Computed values

r²SCAN run on amorphous InGaZnO4 of low density (5.24 g/cm³), H atom (neighbours Zn at 1.65 Å (which has 3 O), Ga at 1.96 Å (3 O); nearest O at 2.52 and 2.55 Å) at an O vacancy holding one H (charge -1; as H on metal; the missing O was bonded to 2 Ga and 1 Zn; nearest metals Ga at 1.4 Å, Ga at 1.4 Å, Zn at 1.9 Å, Ga at 3.8 Å and In at 3.8 Å) (remark: such values missed their lab check, which had only other elements; a learned potential made the glass; metals trap two of the electrons, and in HSE06 such forms are almost never as stable as charge +1) finished: quadrupole coupling C_Q of ²H = 0.041 MHz, field-gradient asymmetry η = 0.57